Computed values

## Ca2Au3InAl4 (P-4m2)
r2SCAN+SOC results
near-Fermi-level density of states (DOS, window half-width ≈ 0.4 eV): 0.395 states/eV per atom

## monoclinic Bi$_{4}$P$_{4}$Te$_{3}$S (#6)
r²SCAN results
near-Fermi-level density of states (DOS, window half-width ≈ 0.4 eV): 0.145 states/eV per atom

## tetragonal LaY$_{14}$Zr (#123), neutral interstitial Zr, periodic cell with 32 atoms
HISS results
near-Fermi-level density of states (DOS, window half-width ≈ 0.4 eV): 1.177 states/eV per atom

## orthorhombic NbSiC$_{2}$ (#31)
HSE06 results
near-Fermi-level density of states (DOS, window half-width ≈ 0.4 eV): 0.310 states/eV per atom

## cubic RuRh$_{7}$ (#225), neutral missing Rh atom (next to 10 Rh and 2 Ru), periodic cell with 32 atoms
HSE06 results
near-Fermi-level density of states (DOS, window half-width ≈ 0.4 eV): 0.949 states/eV per atom

## monoclinic In$_{4}$Al$_{2}$N$_{3}$P$_{3}$ (#8), S-on-P substitution (next to 2 Al and 2 In), 1 of 9 replaced
r²SCAN results
near-Fermi-level density of states (DOS, window half-width ≈ 0.4 eV): 0.070 states/eV per atom

## orthorhombic La$_{3}$Pd$_{2}$Au$_{3}$ (#63)
r²SCAN results
near-Fermi-level density of states (DOS, window half-width ≈ 0.4 eV): 0.527 states/eV per atom

## tetragonal Ca$_{5}$GaGe$_{2}$ (#140), Sn-on-Ga substitution, 1 of 4 replaced
r2SCAN+SOC results
remark: doubtful: the average over energy may be far from the value at the Fermi level itself, and can even change the other way
near-Fermi-level density of states (DOS, window half-width ≈ 0.4 eV): 0.538 states/eV per atom